Calculated properties

With r2SCAN+rVV10, we obtain for one CO2 molecule in amorphous phase of SiO₂ (remark: not checked against measurements; a learned potential made the glass) a median permeation activation energy E_P (5 cells, maximum along the most favorable pathway through the glass, measured from the free gas) of 0.56 eV, a zero-point-corrected permeation barrier (maximum along the most favorable pathway through the glass, referenced to the isolated gas-phase species, median of 5 simulation cells) of 0.60 eV, a median migration energy E_m of 5 model cells (deepest site to the peak of the lowest-barrier path across the glass) of 1.02 eV and a ZPE-corrected diffusion barrier (highest point on the lowest-barrier path through the glass, relative to the most stable site, median of 5 cells) of 1.05 eV.